We ran HSE06 on KN2 [C2/m] and found that its calculated E_gap is 0.7 eV.
When LaPd2Au3 [P6/mmm] is calculated with HSE06, the calculated E_gap is 0.0 eV.
When K2NiVS4 [Fddd] is calculated with r2SCAN, the calculated E_gap is 0.4 eV.
When Sm(SeO3)Cl [Pnma] is calculated with HSE06 (remark: 4f levels left out), the calculated E_gap is 6.0 eV.